First-principles data

palladium diarsenide [Pa$\bar{3}$, #205], neutral Pd monovacancy (V$_{\mathrm{Pd}}$), Pd-rich by r2SCAN (remark: ends as As on Pd's site beside a vacancy of As) → formation energy E$_f$ 3.1 eV
NaSmTe2 [R-3m], neutral Sm vacancy, Sm-rich by r2SCAN+rVV10 → formation energy E$_f$ 7.3 eV